{"formula": "monoclinic ZrO2", "case": "Cl_O defect, charge 0, spin 1/2, on the O site with 3 Zr at a mean 2.09 Å, about C1 symmetry, nucleus: Zr with 7 O at 2.06 to 2.28 Å, 3.12 Å from the atom with the most spin", "xc": "r2SCAN on HSE06 geometries", "remark": "hardly checked against measurements for such a metal; much of the isotropic part may be the PAW potential's error; the isotropic part is numerically unsure by about 3 MHz; the orbital term is left out, and may be large; the isotropic part lacks core polarization; in a test radical the isotropic part was over 25% off the all-electron value", "⁹¹Zr isotropic hyperfine coupling constant [MHz]": 28.1}